hexagonal ScN (scandium(III) nitride) [P6<sub>3</sub>mc], on the lattice of GaN by DFT-HSE06 => computed smallest direct gap 4.376 eV [measured: unstrained ScN (rock-salt, Fm-3m): smallest direct gap = 2.1 eV]
hexagonal LiAlPI [P6<sub>3</sub>mc], +2% biaxial strain in the (0001) plane by DFT-PBEsol (remark: doubtful) => density of states within about 0.2 eV of the Fermi level 0.160 states/eV per atom
SnP [I4mm], -3% biaxial strain in the (001) plane by PET-MAD-S 1.6 (machine-learned potential) => lowest optical phonon at the zone centre (negative if imaginary) 247.2 cm⁻¹
orthorhombic InB<sub>2</sub>P<sub>3</sub> [Fmm2] by r2SCAN+rVV10 => volume 19.2 Å³ per atom
zinc-blende InAs [F-43m], -4.5% biaxial strain in the (001) plane, other dimensions held by PBEsol+D3 => energy relative to the unstrained cell 50.25 meV/atom, mean in-plane stress, positive in tension -7.148 GPa
tetragonal InTlSe<sub>2</sub> [I4/mcm] by PBE+D3 => density of states within about 0.2 eV of the Fermi level 0.287 states/eV per atom
trigonal Sn<sub>3</sub>Pb<sub>3</sub>Si<sub>2</sub> [P3m1] by SevenNet-l3i5 (machine-learned potential) => formation energy 0.28 eV per atom
orthorhombic SbB<sub>5</sub>N<sub>6</sub> [Amm2] by DFT-HSE06 (remark: doubtful: the step to a band edge, which was taken from another method's bands, may not hold here) => computed smallest direct gap 0.618 eV